Simulation summary

DFT-HSE06 run on Zr3Ca2O8 in C2/m, #12 finished: formation energy = -3.43 eV per atom
DFT-r2SCAN run on NbTaHfC3 in Imm2, #44, -1.5% uniaxial strain parallel to [100] finished: volume = 11.5 Å³ per atom
DFT-r2SCAN run on Zr3Mg2O8 in C2/m, #12 finished: static dielectric constant = 18.4
DFT-r2SCAN run on Na4HCl2Br in P2/m, #10 finished: volume = 21.8 Å³ per atom
SevenNet-0 (machine-learned potential) run on Co3Mg2As in R-3m, #166 finished: shear modulus (Hill average) = 44.82 GPa, Young's modulus (Hill average) = 119.7 GPa, elastic constant C11 = 169.2 GPa, elastic constant C12 = 74.59 GPa, elastic constant C13 = 100.8 GPa, elastic constant C33 = 213.2 GPa
rVV10 run on Mo2ZrS8 in C2/m, #12 finished: bulk modulus = 32 GPa
DFT (LDA) run on alpha-GeTe, -1% uniaxial strain parallel to [1-100] finished: lowest optical phonon at the zone centre (negative if imaginary) = 84.20 cm⁻¹
BLYP run on LiSe in Immm, #71 finished: volume = 21.3 Å³ per atom